Calculated properties

## CdPb intermetallic (P6̄m2, no. 187)
PW91 results
enthalpy of formation: 0.06 eV atom⁻¹

## ordered In₀.₂Ga₀.₈As (I4̄, no. 82)
DFT-PBE results
remark: doubtful: it includes the strain energy of another functional's geometry
enthalpy of formation: -0.31 eV atom⁻¹